Computed values

Calculations on wurtzite AlN doped with 50% Lu on the cation sites (no applied stress, one SQS realization with cell contents Al$_{24}$Lu$_{24}$N$_{48}$) with r²SCAN+rVV10 yield a c-axis longitudinal speed of sound under open-circuit conditions of 5.60 km/s.
With HSE06, we obtain for wurtzite-type AlN with magnesium substituted on 8.33% and vanadium on 4.17% of the cation sites (no applied stress, one SQS realization with cell contents Al$_{42}$Mg$_4$V$_2$N$_{48}$) a c-axis longitudinal speed of sound under open-circuit conditions of 10.53 km/s.
Calculations on wurtzite Al$_{0.67}$Sc$_{0.33}$N with Si on 8.33% of the cation sites and C on 8.33% of the anion sites (no applied stress, one SQS realization with cell contents Al$_{28}$Sc$_{16}$Si$_4$C$_4$N$_{44}$) with r²SCAN+rVV10 yield a c-axis longitudinal speed of sound under open-circuit conditions of 8.95 km/s.
With HSE06, we obtain for wurtzite-type AlN with magnesium substituted on 16.7% and tantalum on 8.33% of the cation sites (no applied stress, one SQS realization with cell contents Al$_{36}$Mg$_8$Ta$_4$N$_{48}$) a c-axis longitudinal speed of sound under open-circuit conditions of 8.88 km/s.
With LDA, we obtain for wurtzite-type AlN with zinc substituted on 8.33% and hafnium on 8.33% of the cation sites ((0001) thin film under -1% biaxial strain, one quasirandom Al$_{40}$Zn$_4$Hf$_4$N$_{48}$ supercell) (remark: not checked against measurements) a c-axis longitudinal speed of sound under open-circuit conditions of 9.05 km/s.
Calculations on indium-doped wurtzite ZnO (12.5% of the cation sites) with 6.25% compensating cation vacancies (no applied stress, one SQS realization with cell contents Zn$_{39}$In$_6$O$_{48}$) with r²SCAN+rVV10 (remark: not checked against measurements) yield a c-axis longitudinal speed of sound under open-circuit conditions of 5.45 km/s.
With r2SCAN, we obtain for silicon-doped wurtzite AlN (6.25% of the cation sites) with 2.08% compensating cation vacancies ((0001) thin film under +2% biaxial strain, one quasirandom Al$_{44}$Si$_3$N$_{48}$ supercell) (remark: not checked against measurements) a c-axis longitudinal speed of sound under open-circuit conditions of 10.62 km/s.
Calculations on wurtzite AlN with Lu on 8.33% of the cation sites ((0001) film at 0% biaxial strain, one quasi-random Al44Lu4N48 cell) with PBEsol (remark: not checked against measurements) yield a c-axis longitudinal speed of sound under open-circuit conditions of 9.10 km/s.
With LDA, we obtain for wurtzite AlN doped with 27.1% Sc on the cation sites (no applied stress, one SQS realization with cell contents Al$_{35}$Sc$_{13}$N$_{48}$) a c-axis longitudinal speed of sound under open-circuit conditions of 8.98 km/s.
Calculations on wurtzite GaN doped with 8.33% Y on the cation sites ((0001) thin film under 0% biaxial strain, one quasirandom Ga$_{44}$Y$_4$N$_{48}$ supercell) with LDA (remark: not checked against measurements) yield a c-axis longitudinal speed of sound under open-circuit conditions of 7.52 km/s.
With LDA, we obtain for wurtzite-type ZnO with lithium substituted on 4.17% and scandium on 4.17% of the cation sites (no applied stress, one SQS realization with cell contents Zn$_{44}$Li$_2$Sc$_2$O$_{48}$) (remark: not checked against measurements) a c-axis longitudinal speed of sound under open-circuit conditions of 6.43 km/s.
Calculations on wurtzite-structure AlN alloyed with La at 16.7% cation-site occupancy, La atoms filling entire columns along c (Al$_{40}$La$_8$N$_{48}$ periodic cell, no epitaxial constraint, relaxed lattice) with LDA yield a c-axis longitudinal speed of sound under open-circuit conditions of 9.28 km/s.
Calculations on wurtzite AlN doped with Sc (16.7% of all cation sites), with the dopants filling adjacent c-planes in sequence (Al$_{40}$Sc$_8$N$_{48}$ periodic cell, no epitaxial constraint, relaxed lattice) with PBEsol yield a c-axis longitudinal speed of sound under open-circuit conditions of 9.82 km/s.
With LDA, we obtain for wurtzite-type AlN with strontium substituted on 4.17% and tin on 4.17% of the cation sites (no applied stress, one SQS realization with cell contents Al$_{44}$Sr$_2$Sn$_2$N$_{48}$) a c-axis longitudinal speed of sound under open-circuit conditions of 9.94 km/s.
Calculations on wurtzite ZnO with Na on 4.17% of the cation sites and Y on 4.17% of the cation sites (stress-free, one quasi-random Zn44Na2Y2O48 cell) with r2SCAN (remark: not checked against measurements) yield a c-axis longitudinal speed of sound under open-circuit conditions of 6.16 km/s.
With LDA, we obtain for wurtzite-type AlN with magnesium substituted on 16.7% and tantalum on 8.33% of the cation sites ((0001) thin film under -1% biaxial strain, one quasirandom Al$_{36}$Mg$_8$Ta$_4$N$_{48}$ supercell) (remark: not checked against measurements) a c-axis longitudinal speed of sound under open-circuit conditions of 8.94 km/s.
Calculations on wurtzite AlN doped with 16.7% Er on the cation sites (no applied stress, one SQS realization with cell contents Al$_{40}$Er$_8$N$_{48}$) with r²SCAN+rVV10 yield a c-axis longitudinal speed of sound under open-circuit conditions of 8.32 km/s.
With HSE06, we obtain for wurtzite-type AlN with indium substituted on 8.33% and lanthanum on 8.33% of the cation sites (no applied stress, one SQS realization with cell contents Al$_{40}$In$_4$La$_4$N$_{48}$) a c-axis longitudinal speed of sound under open-circuit conditions of 9.08 km/s.
Calculations on wurtzite GaN with Lu on 4.17% of the cation sites (stress-free, one quasi-random Ga46Lu2N48 cell) with PBEsol (remark: not checked against measurements) yield a c-axis longitudinal speed of sound under open-circuit conditions of 7.54 km/s.
With r2SCAN, we obtain for wurtzite GaN doped with 25% B on the cation sites (no applied stress, one SQS realization with cell contents Ga$_{36}$B$_{12}$N$_{48}$) (remark: not checked against measurements) a c-axis longitudinal speed of sound under open-circuit conditions of 8.39 km/s.
With HSE06, we obtain for wurtzite-type Al$_{0.67}$Sc$_{0.33}$N with calcium substituted on 8.33% and silicon on 8.33% of the cation sites (no applied stress, one SQS realization with cell contents Al$_{24}$Sc$_{16}$Si$_4$Ca$_4$N$_{48}$) a c-axis longitudinal speed of sound under open-circuit conditions of 8.49 km/s.
With PBEsol, we obtain for wurtzite GaN doped with 33.3% Y on the cation sites ((0001) thin film under +1% biaxial strain, one quasirandom Ga$_{32}$Y$_{16}$N$_{48}$ supercell) (remark: not checked against measurements) a c-axis longitudinal speed of sound under open-circuit conditions of 6.31 km/s.
With r²SCAN+rVV10, we obtain for wurtzite AlN with Sc on 41.7% of the cation sites, with the dopants filling adjacent basal planes in turn (stress-free, Al28Sc20N48 cell) a c-axis longitudinal speed of sound under open-circuit conditions of 8.94 km/s.
With r²SCAN+rVV10, we obtain for wurtzite GaN with Be on 8.33% of the cation sites and O on 8.33% of the anion sites (no applied stress, one SQS realization with cell contents Ga$_{44}$Be$_4$N$_{44}$O$_4$) (remark: not checked against measurements) a c-axis longitudinal speed of sound under open-circuit conditions of 8.22 km/s.